{"compound": "hydrolytic cleavage of the indium–phosphorus bond of the InP model compound In(OH)2(H2O)-PH2 by H3O⁺ in aqueous acid", "system": "1 M etchant, +4 explicit H2O, hydrolytic cleavage", "method": "PBE0-D3(BJ)/SMD//B3LYP-D4", "remark": "this method missed its lab check; includes the metal's uptake of water; the metal may hold too few waters", "ΔG_RC relative to isolated reactants (T = 25 °C) [kJ mol⁻¹]": -47.3, "free energy of activation for step 1 (hydrogen transfer) relative to the separate reactants at 25 °C [kJ mol⁻¹]": 36.0, "free energy of the intermediate with respect to the isolated reactants at 25 °C (bond unbroken, no new group on the metal center except water) [kJ mol⁻¹]": -11.1, "ΔG(isolated reactants → transition state 2) for cleavage of the In–P bond at 25 °C [kJ mol⁻¹]": 5.6, "G_rel of the product complex (25 °C, reference: infinitely separated reactants) [kJ mol⁻¹]": -5.9}
{"compound": "Mo", "space_group": "Im-3m", "system": "W-F pair (W on Mo's site and F off-centre on a vacant Mo site), 108-site supercell, 4.17 Å apart, on lattice sites 3.15 Å apart, sharing no host neighbours, F beside 5 Mo", "method": "RPBE on rescaled r2SCAN geometries", "remark": "the same calculation in r2SCAN missed its lab check on indium's pairs in Cu and Ag; may include binding to the vacancy beside F", "binding energy of the complex (positive if association is favoured) [eV]": 0.006}
{"compound": "reaction Ni(cyclo[C(CHCH3)CHCHCHCH])* → Ni* + cyclo[C(CHCH3)CHCHCHCH]* on Ni-terminated δ-Ni2Si(100) (axes b < a < c) precovered with 15.3 Si per nm²", "system": "1.05 nm² surface supercell", "method": "RPBE//rev-vdW-DF2", "remark": "the saddle has no imaginary mode on a rigid slab; DFT didn't follow the whole path; the saddle is mainly another motion than the bond's breaking; it binds differently on the clean surface", "ΔΔE_TS (covered − clean, each vs. gas phase) [eV]": 0.49}
{"compound": "gas-phase ligand exchange MoH2(EtCp)2 + AlH3 → MoH3(EtCp) + AlH2(EtCp)", "method": "ωB97M-V//ωB97X-D3(BJ)", "Eckart tunnelling correction κ (triplet path, highest transition state, 100 °C)": 1, "Eckart tunnelling correction κ (triplet path, highest transition state, 200 °C)": 1, "Eckart tunnelling correction κ (triplet path, highest transition state, 300 °C)": 1, "Eckart tunnelling correction κ (triplet path, highest transition state, 400 °C)": 1}
{"compound": "clean Ru(0001)", "system": "Mo atom (bonded to 8 C, and to 4 Ru of the surface) of intact adsorbed Mo(C6H6)2, θ = 0.99 nm⁻²", "method": "r2SCAN+rVV10", "remark": "partly dissociated, with a bond stretched by over 18%; at best metastable, as a reacted form is lower", "distance from Mo to its nearest bonded C neighbour [Å]": 2.23, "longest Mo-C bond distance [Å]": 2.44, "shortest Mo(adsorbate)–Ru(surface) bond length [Å]": 2.41, "Mo-Ru bond length to surface (max) [Å]": 3.12, "z coordinate relative to the highest non-hydrogen atom of the slab without adsorbate [Å]": 2.1}
{"compound": "gaseous SnMe3(vinyl)", "system": "name: trimethyl(vinyl)tin", "method": "G0W0@ωB97X-D3(BJ)//ωB97X-D3(BJ)", "E_B of occupied level 1 (numbered from the HOMO, degenerate levels grouped) [eV]": 9.7}
{"compound": "non-crystalline In–Ga–Zn oxide with [In]:[Ga]:[Zn] = 1:3:2", "system": "O atom (bonded to 2 In and 2 Zn; 2.68 Å from the defect) at interstitial H (charge +1; as a hydroxyl; nearest metals Zn at 2.5 Å, Zn at 2.5 Å, In at 2.6 Å, In at 2.7 Å and In at 2.8 Å)", "method": "r²SCAN", "remark": "such values missed their lab check; a learned potential made the glass", "¹⁷O quadrupole coupling C_Q (eQV_zz/h) [MHz]": -1.28, "asymmetry η_Q of the quadrupole coupling tensor": 0.55}
{"compound": "the aqueous conversion of [Pt(SO4)2(H2O)2]²⁻ (square planar, singlet, ligand bound by 2 sulfuryl O) to [Pt(SO4)2(H2O)]²⁻ (square planar, singlet, ligand bound by 3 sulfuryl O)", "system": "balanced by liquid water; ligand, in any protonation state: sulfate", "method": "r2SCAN-D4/SMD//B3LYP-D4 with no outer waters", "remark": "not checked against measurements", "standard-state Gibbs free energy change (25 °C) [kJ mol⁻¹]": 7.8}
{"compound": "CuAu-type InGaAs2", "system": "substitutional titanium on the gallium site, total magnetization (μB): 0 for q = +1, 1 for q = 0", "method": "r²SCAN", "remark": "one charge would lose its carrier to a band; such energies were too low in their lab check", "vertical optical ionization energy, electron to the conduction band, initial charge state 0 [eV]": 0.11, "E_em for hole capture at q = 0 (vertical, if radiative) [eV]": 0.19}
{"compound": "4H-carborundum", "system": "substitutional hydrogen on the carbon site, 4H, C k site, -1 charge state, off-center H", "method": "HSE06", "remark": "from a small supercell, whose images affect the defect strongly; rough, as an atom is too loosely held to be harmonic", "smallest eigenvalue of the on-site force-constant matrix of H [eV/Å²]": 2.4, "intermediate principal value of the onsite force-constant tensor Φ_ii of the hydrogen atom [eV/Å²]": 2.6, "on-site force constant of H along the stiffest direction [eV/Å²]": 13.3}
{"compound": "gallium zinc oxide (amorphous, 1 Ga per 2 Zn)", "system": "O atom (bonded to 4 Zn; 2.75 Å from the defect) at an O vacancy holding two H (charge +2; as one H on metal and a hydroxyl; the missing O was bonded to 1 Ga and 3 Zn; nearest metals Ga at 1.7 Å, Zn at 2.3 Å, Zn at 2.8 Å, Zn at 3.0 Å and Zn at 3.4 Å)", "method": "LAK on r2SCAN geometries", "remark": "such values missed their lab check; a learned potential made the glass", "¹⁷O quadrupole coupling C_Q (eQV_zz/h) [MHz]": -1.65}
{"compound": "interstitial H in amorphous SnO2", "system": "156-atom sample no. 6", "method": "HSE06 + transition-state theory with r2SCAN prefactors", "remark": "a learned potential made the glass; the activation energy is too high, to judge by measurements on In-Ga-Zn oxides", "Arrhenius E_a of defect diffusivity D, charge +1, 100–400 °C [eV]": 1.31, "Arrhenius pre-exponential of the diffusivity as log10(D_0 in cm²/s), q = +1, T = 100–400 °C": -1.8}
{"compound": "α-aluminum(III) oxide", "system": "complex of substitutional magnesium on the aluminum site and the copper interstitial, global-minimum configuration found for each charge state", "method": "HSE06", "remark": "not checked against measurements", "algebraically smallest eigenvalue of P_ij, the elastic dipole tensor, in the 0 charge state (positive if the crystal expands) [eV]": 18.2, "intermediate principal elastic dipole component, charge 0 (sign convention: positive = expansive) [eV]": 18.2, "elastic dipole tensor, max. principal value (q = 0, > 0 for expansion) [eV]": 28.1}
{"compound": "clean (10-10)-oriented GaN surface", "system": "surface Ga atom (bonded to 3 N, and to C of the adsorbate; 0.1 Å above the adsorbate-free surface's top heavy atom; one of 2 alike) beside reacted GaMe3 (split into CH3Ga (on Ga and N) and 2 × CH3 (on Ga)), θ = 1.01 nm⁻²", "method": "HSE06 ΔSCF on r2SCAN+rVV10 geometries", "remark": "its lab check passed, but had no case like this; its calibration, in a metal, may not carry over; other products may be lower", "BE(Ga 2p3/2) relative to E_vac of the surface prior to adsorption (single-line experimental calibration) [eV]": 1121.49}
{"compound": "gas-phase ligand-exchange reaction SnHCl3 + BH3 → SnH2Cl2 + BH2Cl", "method": "PBE0-D3(BJ)//ωB97X-D3(BJ)", "remark": "not checked against measurements", "Δ‡H at 298 K (singlet PES, referenced to separated reactants) [kJ mol⁻¹]": -16.3}
{"compound": "reaction CH4* → CH3* + H* on Si-terminated tetragonal WSi2(112) precovered with 4.8 CH3 per nm²", "system": "1.24 nm² surface supercell", "method": "harmonic transition-state theory on rev-vdW-DF2", "remark": "this method missed its lab check on clean surfaces' barriers", "base-10 logarithm of the forward reaction rate constant in s⁻¹ at 200 °C": -10.9, "base-10 logarithm of the forward reaction rate constant in s⁻¹ at 300 °C": -7.2, "base-10 logarithm of the forward reaction rate constant in s⁻¹ at 400 °C": -4.6, "300 °C reverse rate constant per site at unit coverages, log10(k/s⁻¹)": 0.7, "log10(reaction probability per collision from the gas) at 300 °C, site blocking by the layer ignored": -19.3}
{"compound": "clean GaAs(001) beta2(2x4)", "system": "neutral Bi atom on As's site, surface cell area 2.55 nm²", "method": "ωB97M-V//r2SCAN+rVV10", "remark": "r2SCAN+rVV10 missed its lab check", "segregation energy from the seventh atomic layer to the top atomic layer, negative if favourable [eV]": -0.96, "segregation energy from the seventh atomic layer to the third atomic layer (a fourfold site) (negative if favourable) [eV]": -0.43, "segregation energy from the seventh atomic layer to the third atomic layer (a threefold site next to one anion) (negative if favourable) [eV]": -1.04, "ΔE_seg(7→5), negative = favourable [eV]": -0.21}
{"compound": "α-cristobalite SiO2(101) with 4.9 single silanols per nm²", "system": "band of the bend of OH bonded to Hf (the higher in wavenumber of 2 such; one mode per cell) at the reacting site after the step Hf-O-H* + SiMe3(NMe2) → Hf-O-SiMe3* + HNMe2 (earlier: HfCl4 binds at O-H and loses Cl as HCl, then H2O replaces the grafted group's Cl with OH, releasing HCl (three times)), 1.6 nm² cell", "method": "r2SCAN+rVV10", "remark": "not checked against measurements; the product may have lower forms; less sure, as it couples to atoms that were held", "surface-normal component of the infrared intensity per cell [km/mol]": 1.8}
{"compound": "non-crystalline In–Ga–Zn oxide with [In]:[Ga]:[Zn] = 2:3:1", "system": "O atom (bonded to 1 In and 3 Ga; 2.92 Å from the defect) at an O vacancy (charge 0; the missing O was bonded to 1 In, 1 Ga and 2 Zn; nearest metals Ga at 1.3 Å, Zn at 1.8 Å, Zn at 1.9 Å, In at 2.4 Å and In at 3.3 Å)", "method": "HSE06 on r2SCAN geometries", "remark": "such values missed their lab check; a learned potential made the glass", "¹⁷O quadrupole coupling C_Q (eQV_zz/h) [MHz]": -2.56}
{"compound": "gaseous HfOBr2", "system": "name: dibromooxohafnium", "method": "binary-encounter-Bethe (BEB) theory on G0W0 levels//ωB97X-D3(BJ)", "remark": "not checked against measurements", "ionization rate constant K_iz for Maxwellian electrons at T_e = 2 eV [m³/s]": 3.6e-16, "ionization rate constant K_iz for Maxwellian electrons at T_e = 3 eV [m³/s]": 3.3e-15, "ionization rate constant K_iz for Maxwellian electrons at T_e = 5 eV [m³/s]": 2.2e-14, "ionization rate constant K_iz for Maxwellian electrons at T_e = 10 eV [m³/s]": 1.1e-13}
{"compound": "NH-terminated TiN(111) with NH at every N site of the next layer", "system": "reaction N-TiCl3* + H → N-TiCl2* + HCl (ligand's removal by a hydrogen atom; following N-H* + TiCl4 → N-TiCl3* + HCl; the grafted Ti is bonded to one N and two NH of the surface), surface cell area 0.93 nm²", "method": "rev-vdW-DF2//r2SCAN+rVV10", "remark": "not checked against measurements", "reactant adsorption energy (negative if bound) [eV]": -0.16, "net reaction energy including product desorption, from separated reactants to separated products [eV]": -1.75, "reaction energy from separated reactants to adsorbed products, before desorption [eV]": -2.18, "desorption energy of the gaseous product [eV]": 0.43}
{"compound": "Si0.5Ge0.5(100)-2×1 with 1 ML of Cl (one on every dimer atom)", "system": "O atom (in Cl2MoO2; bonded to Mo) of reacted MoO2Cl2 (turned into Cl3MoO2 (with Cl from the slab, on Si)), θ = 0.82 nm⁻²", "method": "r2SCAN ΔSCF on r2SCAN+rVV10 geometries", "remark": "its lab check passed, but had no case like this; one random arrangement of the alloy; other products may be lower; less sure, as electrons probably drifted into a level that the hole pulls down", "BE(O 1s) relative to E_vac of the surface prior to adsorption (single-line experimental calibration) [eV]": 536.86}
{"compound": "indium zinc oxide (amorphous, 5 In per 1 Zn)", "system": "O atom (bonded to 2 In and 2 Zn; 3.28 Å from the defect) at an O vacancy holding one H (charge +1; as H on metal; the missing O was bonded to 3 In; nearest metals In at 1.9 Å, In at 2.0 Å, In at 2.1 Å, Zn at 3.5 Å and In at 3.5 Å)", "method": "LAK on r2SCAN geometries", "remark": "such values missed their lab check; a learned potential made the glass", "¹⁷O quadrupole coupling C_Q (eQV_zz/h) [MHz]": 1.94}
{"compound": "aqueous cleavage of the Ge-Ge bond of GeH3-GeH3 (a cluster model of germanium) by OH⁻ with N(CH3)4⁺", "system": "explicit solvation by 3 extra waters, 1 molar etchant in preassociated form, direct channel, not via an adduct", "method": "LC-ωPBE-D3(BJ)/SMD//B3LYP-D4", "remark": "this method missed its lab check; a structure keeps a stray imaginary mode; ωB97M-V's barriers for Ge and SiGe are far above those from measured etch rates", "ΔG‡(25 °C, largest rise from reactants or any earlier minimum) [kJ mol⁻¹]": 106.5, "log10 of the pseudo-first-order Eyring rate constant per bond in s⁻¹ at 25 °C and 1 mol/L preassociated etchant": -5.9}
{"compound": "beta-gallium sesquioxide", "space_group": "C2/m", "system": "substitutional potassium on the gallium site, 1×10²⁰ defects per cm³ on octahedral gallium sites, each of charge -2, ignoring scattering by free electrons and holes, mean over crystal directions", "method": "PBEsol (partly with r2SCAN force constants) + T-matrix and Boltzmann transport", "remark": "the same calculation in r2SCAN missed its lab check on dopants that give free carriers; the defect's scattering is probably a little low", "lattice contribution to the thermal conductivity at 200 K [W/mK]": 19.4, "lattice contribution to the thermal conductivity at 400 K [W/mK]": 10.1, "lattice contribution to the thermal conductivity at 600 K [W/mK]": 6.92}
{"compound": "Si vacancy with 2 added H atoms near the Si3N4/Si(001) interface", "system": "1.2 Å from interface 1 on the Si side", "method": "HSE06", "remark": "one site in one model; this method missed its lab check", "isotropic Si-29 hyperfine coupling constant of the atom with the largest spin density, charge state +1 [MHz]": -115.4}
{"compound": "adsorbed Ta monomer on compressively strained Au(111) (3%, biaxial)", "method": "RPBE", "remark": "not checked against measurements; a lower route may have been missed; a lower site may have been missed; the adatom is metastable, as it's lower once it enters or rearranges the surface; functionals disagree on its spin", "ΔE_hop, easy direction [eV]": 0.738}
{"compound": "Si-O bond-cleavage reaction of Si((CH2)3NH2)(OH)2-OSiH3 with H3PO4 in aqueous medium (cluster model of low-k film or silane monolayer)", "system": "extra explicit waters: 3, etchant: 1 M, mechanism: associative", "method": "r2SCAN-D4/SMD//B3LYP-D4", "remark": "this method missed its lab check", "ΔG‡(25 °C, largest rise from reactants or any earlier minimum) [kJ mol⁻¹]": 54.1, "log10 of the Eyring rate constant per bond (s⁻¹) at 25 °C and 1 M etchant": 3.3}
{"compound": "unsaturated bond on a Ga atom bonded to three As atoms, close to the interface of Al2O3 on In0.5Ga0.5As(110)", "system": "1.2 Å into the In0.5Ga0.5As from interface 1, the upper (110) face of In0.5Ga0.5As against Al2O3, total charge 0, reaction: Ga-H + H′2 → Ga-H′ + HH′", "method": "RPBE", "remark": "one path at one site in one model; not checked against measurements", "energy barrier from the initial state to the transition state [eV]": 0.67, "activation energy of the reverse reaction [eV]": 1.22, "reaction energy, ΔE [eV]": -0.55}
{"compound": "non-crystalline In–Ga–Zn oxide with [In]:[Ga]:[Zn] = 3:1:1", "system": "In atom (neighbours O at 2.16, 2.22, 2.29, 2.30 and 2.36 Å; H at 1.80 Å; nearest metal In at 3.29 Å; 1.8 Å from the defect) at interstitial H (charge -1; as H on metal; nearest metals In at 1.8 Å, In at 2.2 Å, In at 2.8 Å, Ga at 3.6 Å and In at 3.6 Å)", "method": "r²SCAN", "remark": "such values missed their lab check, which had only other elements; a learned potential made the glass; the structure isn't a minimum in HSE06; usually not the lowest form at this charge; includes a lasting rearrangement of the glass", "¹¹⁵In quadrupolar coupling constant C_Q [MHz]": -320, "asymmetry η_Q of the quadrupole coupling tensor": 0.55}
{"compound": "baddeleyite (zirconium(IV) oxide)", "system": "complex of substitutional carbon on the oxygen site and substitutional gallium on the zirconium site, charge +3, at a 3-fold site of O, C1 symmetry, local vibrational mode: the 3rd highest of 3, mainly a stretch of Ga-C", "method": "RPBE at r2SCAN's lattice", "remark": "its lab check passed, but had no case like this; may lie within the host's longitudinal optical band", "harmonic wavenumber [cm⁻¹]": 805}
{"compound": "gas-phase oxidative addition Ru(CH3)Cp(CO) + CH3CH2I → Ru(C2H5)(CH3)CpI(CO)", "method": "r2SCAN-D4//ωB97X-D3(BJ)", "remark": "the same calculation in ωB97M-V missed its lab check on transition metals' reaction enthalpies", "molar reaction enthalpy Δ_rH at T = 298 K [kJ mol⁻¹]": -108.5}